First-principles data

[rMGGAC] HfZrTaTe6 [Cm]: density of states within about 0.4 eV of the Fermi level = 0.411 states/eV per atom
[WC] Hf3N [P6322]: density of states within about 0.4 eV of the Fermi level = 0.549 states/eV per atom
[DFT-LDA] Cr3GaN [R-3m], Hg substituting for Ga, 1 in 7: density of states within about 0.4 eV of the Fermi level = 1.124 states/eV per atom
[HSE06 hybrid DFT] Au2Cu2Sn [P4/mbm], aluminum at the tin position (Al_Sn), 1/6 substitution: density of states within about 0.4 eV of the Fermi level = 0.218 states/eV per atom